Calculated properties

According to DFT (r2SCAN), B6Ga2Ni21 (No. 225) has an elastic constant (C11) of 355 GPa, an elastic constant (C12) of 184 GPa and an elastic constant (C44) of 95.7 GPa.
At the DFT (r2SCAN) level, AlAuNbTi (No. 47) shows an elastic constant (C44) of 101 GPa, an elastic constant (C55) of 110 GPa and an elastic constant (C66) of 55.7 GPa.